Task: estimate the DFT-PBEsol result for ordered Ba0.5Sr0.5Si2 (P2/m) (+1.5% equibiaxial strain in (010)).
Answer: longest Ba bond length in the first coordination shell 3.270 Å and lattice strain Δd/d0 of the (010) planes -0.782 %

Task: estimate the DFT-PBE result for Ba2CaHf3O9 (barium calcium hafnium oxide) (Amm2).
Answer: longest Ba bond length in the first coordination shell 3.665 Å

Task: estimate the DFT-PBEsol result for BaTiO2S (Pmm2) (-1.6% equibiaxial strain in (010)).
Answer: longest Ba bond length in the first coordination shell 3.105 Å and lattice strain Δd/d0 of the (010) planes 0.506 %

Q: What does DFT-PBE give for BaSrF2Cl2 (Imma) (uniaxial strain ∥ [010]: -0.5%)?
A: The longest Ba bond length in the first coordination shell is 2.675 Å and the average lateral strain is 0.161 %.

Task: estimate the DFT-PBEsol result for Ba3HfTi2O9 (barium hafnium titanium oxide) (Cm) (-1.5% equibiaxial strain in (001)).
Answer: longest Ba bond length in the first coordination shell 2.907 Å and lattice strain Δd/d0 of the (001) planes 0.851 %

Q: What does DFT-PBE give for BaSrTi2O6 (barium strontium titanium oxide) (Imm2) (+3.6% equibiaxial strain in (010))?
A: The longest Ba bond length in the first coordination shell is 3.174 Å and the lattice strain Δd/d0 of the (010) planes is -2.322 %.

Task: estimate the DFT-PBEsol result for BaPbTi2O6 (barium lead titanium oxide) (Amm2) (uniaxial strain ∥ [001]: -0.8%).
Answer: longest Ba bond length in the first coordination shell 2.889 Å and average lateral strain 0.122 %

Task: estimate the DFT-PBEsol result for BaSrHf2O6 (barium strontium hafnium oxide) (Cmmm) (uniaxial strain ∥ [100]: +1.5%).
Answer: longest Ba bond length in the first coordination shell 3.110 Å and average lateral strain -0.258 %

Task: estimate the DFT-PBE result for BaTiO3 (barium titanium oxide) (Amm2) (-1% equibiaxial strain in (001)).
Answer: longest Ba bond length in the first coordination shell 3.067 Å and lattice strain Δd/d0 of the (001) planes 0.573 %

Task: estimate the DFT-PBEsol result for BaCaHf2O6 (barium calcium hafnium oxide) (Pm) (uniaxial strain ∥ [010]: +2.25%).
Answer: longest Ba bond length in the first coordination shell 3.068 Å and average lateral strain -0.617 %

Q: What does DFT-PBE give for ordered Ba1.5Sr0.5Bi (Immm)?
A: The longest Ba bond length in the first coordination shell is 4.664 Å.

Q: What does DFT-r2SCAN give for BaCaMg4P4 (barium calcium magnesium phosphide) (P2/m) (+3% equibiaxial strain in (100))?
A: The longest Ba bond length in the first coordination shell is 3.242 Å and the lattice strain Δd/d0 of the (100) planes is -1.641 %.

Task: estimate the DFT-PBE result for BaSrRu2O6 (barium strontium ruthenium oxide) (Imm2) (+0.5% equibiaxial strain in (001)).
Answer: longest Ba bond length in the first coordination shell 3.028 Å and lattice strain Δd/d0 of the (001) planes -0.416 %

Task: estimate the DFT-PBEsol result for Ba2Bi2O2Se3 (C2/m) (uniaxial strain ∥ [010]: +0.75%).
Answer: longest Ba bond length in the first coordination shell 2.625 Å and average lateral strain -0.203 %

Task: estimate the DFT-r2SCAN result for BaN2 (barium nitride) (C2/c) (uniaxial strain ∥ [100]: -1.2%).
Answer: longest Ba bond length in the first coordination shell 3.051 Å and average lateral strain 0.415 %

Task: estimate the DFT-PBEsol result for Ba3CdF8 (barium cadmium fluoride) (Pm) (uniaxial strain ∥ [100]: +2.4%).
Answer: longest Ba bond length in the first coordination shell 2.975 Å and average lateral strain -0.612 %

Task: estimate the DFT-r2SCAN result for Ba2ZrTiO6 (barium zirconium titanium oxide) (Pmm2) (uniaxial strain ∥ [001]: +1.5%).
Answer: longest Ba bond length in the first coordination shell 3.040 Å and average lateral strain -0.315 %

Task: estimate the DFT (LDA) result for Ba2InSbSe5 (Cmc2_1).
Answer: longest Ba bond length in the first coordination shell 3.562 Å

Task: estimate the DFT-PBE result for intermetallic BaMnPbBi (Imm2) (uniaxial strain ∥ [001]: +2.4%).
Answer: longest Ba bond length in the first coordination shell 4.125 Å and average lateral strain -0.788 %

Q: What does DFT-r2SCAN give for BaTeF6 (Fdd2) (uniaxial strain ∥ [010]: +1%)?
A: The longest Ba bond length in the first coordination shell is 3.106 Å and the average lateral strain is -0.223 %.

Task: estimate the DFT-PBEsol result for BaNiF4 (barium nickel fluoride) (Cmc2_1) (uniaxial strain ∥ [100]: +0.75%).
Answer: longest Ba bond length in the first coordination shell 2.783 Å and average lateral strain -0.329 %

Task: estimate the DFT-PBE result for Ba2TiSnO6 (barium titanium tin oxide) (Pmm2) (-2.4% equibiaxial strain in (100)).
Answer: longest Ba bond length in the first coordination shell 2.973 Å and lattice strain Δd/d0 of the (100) planes 1.684 %

Task: estimate the DFT-PBEsol result for Ba4P2FCl (C2/m) (+1% equibiaxial strain in (010)).
Answer: longest Ba bond length in the first coordination shell 3.300 Å and lattice strain Δd/d0 of the (010) planes -0.659 %

Task: estimate the DFT-r2SCAN result for Ba3Ti2SnO9 (barium titanium tin oxide) (Cmmm) (uniaxial strain ∥ [100]: -2.4%).
Answer: longest Ba bond length in the first coordination shell 2.912 Å and average lateral strain 0.582 %